DFT results

[r2SCAN+rVV10] bare tetragonal SrTiO3(001), TiO2-ended, etch step HCl(g) → Cl (on 1 Ti) + H (on 1 O) (HCl splitting its H-Cl bond, starting over Ti and O), 1.21 nm² cell (remark: not checked against measurements): E(product) − E(separated reactants) = -1.87 eV
[rev-vdW-DF2//r2SCAN+rVV10] clean (0001) facet of Ru, reaction IiPr → C9H15N2* + H* (by C-H scission; IiPr = 1,3-diisopropylimidazol-2-ylidene), supercell area of 1.01 nm² (remark: not checked against measurements): ΔE_rxn (separated reactants → adsorbed products, surface annealed) = -2.94 eV
[optB88-vdW//rev-vdW-DF2] the reaction Si2H6* → 2 SiH3* on Mo(110) precovered with 8.0 O per nm², 1.12 nm² cell (remark: not checked against measurements; the layer rearranges into a higher form than its reference, and a lower one may exist; an adsorbate has partly split; an adsorbed state may be short-lived; it may split as it lands): reaction energy at infinite separation of the adsorbed species = -0.32 eV
[rev-vdW-DF2] dissociation step *CF₂C(O)CC(CF₃)O → *CF₃C(O)CCO + *CF₂ on the (211) facet of Ir (remark: not checked against measurements): reaction energy at infinite separation of the adsorbed species = -0.78 eV
[rev-vdW-DF2] dissociation of adsorbed Ni(CH₂CHCH₂) into adsorbed Ni(CH₂CHCH) and H on Al(CH₃)-precovered Al/Ni-terminated NiAl(110) (6.4 Al(CH₃)/nm²), A = 0.94 nm² (remark: this method puts whole depositions too far uphill; the layer rearranges into a higher form than its reference, and a lower one may exist; an adsorbed state may be short-lived): reaction energy at infinite separation of the adsorbed species = 1.05 eV
[r2SCAN+rVV10] clean Si(001)-2×1, strained by −3.0% in its plane, with its top layer of As, reaction 2 As (top layer) → As2(g) + a dimer vacancy (desorption of a group V dimer) at the two atoms of one dimer (bare As and bare As), 2.22 nm² cell (remark: not checked against measurements; for the first to leave a perfect terrace): ΔE_rxn (separated products) = 6.00 eV
[HSE06-D3(BJ)//r2SCAN+rVV10] clean AlN(10-10), reaction In(CH3)3(g) → In(CH3)2* + CH3* (dissociative adsorption; In(CH3)2 goes to the N atom and CH3 to the Al atom) at two bonded surface atoms (bare Al and bare N), 1.23 nm² cell (remark: not checked against measurements): energy of the product relative to the separated reactants = -2.84 eV
[rev-vdW-DF2//r2SCAN+rVV10] (110) surface of tungsten carrying 3.5 F per nm² on the terrace, etch step *WO2F + *F → WO2F2(g) (the W is an adatom, and takes F from the terrace), cell area 1.13 nm² (remark: not checked against measurements; other bonds change too): ΔE_rxn (to separated products) = 3.84 eV, surface reaction energy before product desorption = -0.05 eV, energy of the desorbed gaseous product relative to its adsorbed state = 3.89 eV
[HSE06-D3(BJ)//r2SCAN+rVV10] otherwise H-passivated Si(001)-2×1 surface with rebonded SB steps, reaction SiH2Cl* + H* → SiH2* + HCl(g) (elimination from an adsorbed fragment; the group's Cl leaves with the other site's H, and its Si atom bonds to that site) at two neighbouring rebonded atoms at a step's foot (Si-SiH2Cl and Si-H), surface supercell of 4.73 nm² (remark: not checked against measurements): ΔE_rxn (separated products) = 2.07 eV, ΔE_rxn (adsorbed products, before desorption) = 1.81 eV, energy needed to release the adsorbed product into the gas phase = 0.25 eV
[rev-vdW-DF2] the reaction N(CH3)2* → CH3NCH2* + H* on Al-terminated γ-TiAl(110) (remark: not checked against measurements): reaction energy at infinite separation of the adsorbed species = 0.08 eV
[RPBE//rev-vdW-DF2] reaction TiCl* + H* → Ti* + HCl* on Si-terminated C54-TiSi2(111) (remark: this method puts whole depositions too far uphill): reaction energy at infinite separation of the adsorbed species = 2.06 eV
[HSE06-D3(BJ)//r2SCAN+rVV10] amorphous SiO₂ with an areal OH density of 4.1 groups/nm², reaction O-H* + O-Ru(EtCp)* → (O)2Ru* + EtCpH (later ligand exchange; following O-H* + Ru(EtCp)(dmpd) → O-Ru(EtCp)* + Hdmpd; the grafted Ru is bonded to one O and one OH of the surface; dmpd = 2,4-dimethylpentadienyl), surface supercell of 1.45 nm² (remark: not checked against measurements; may be largely strain; one patch of a glass that a learned potential made): ΔE_rxn (separated products) = 4.06 eV, ΔE_rxn (adsorbed products, before desorption) = 0.89 eV, energy needed to release the adsorbed product into the gas phase = 3.17 eV
[r2SCAN+rVV10] Cu2O(100) with 5.6 bridging OH per nm² (a model of copper's native oxide), reaction O-H* + Ru(cymene)(chd) → O-Ru(chd)(cymene·H)* (Ru(cymene)(chd) = (1,3-cyclohexadiene)(p-cymene)ruthenium), 1.43 nm² cell (remark: not checked against measurements): reaction energy from the separated reactants to the adsorbed products = -0.09 eV
[r2SCAN+rVV10] (111) surface of rhodium carrying 4.0 F per nm² on the terrace, etch step *RhF + *F → RhF2(g) (the Rh is an adatom, and takes F from the terrace), cell area 0.99 nm² (remark: not checked against measurements; its electronic state is in doubt; r2SCAN+rVV10's magnetism here may be an artefact; the open-shell product is less sure): ΔE_rxn (to separated products) = 2.92 eV, negative of the adsorption energy of the gaseous product in its most stable adsorbed form found = 3.59 eV
[rev-vdW-DF2] HCO(ads) → CH(ads) + O(ads) on CoAl(110) with mixed Al/Co termination (remark: not checked against measurements): reaction energy at infinite separation of the adsorbed species = -0.74 eV
[RPBE//rev-vdW-DF2] elementary step SiCH₃* → CH₃* + Si* on the Si-terminated (111) surface of CoSi₂ (remark: not checked against measurements): reaction energy at infinite separation of the adsorbed species = 0.55 eV